Computed values

With r2SCAN, we obtain for W₄Ta₃Mo₉ in Pm3̄m, cubic a reflectance at 589 nm of 54.92 %, an extinction coefficient at 589 nm of 3.286, a refractive index at 193 nm of 1.037 and an extinction coefficient at 193 nm of 3.443.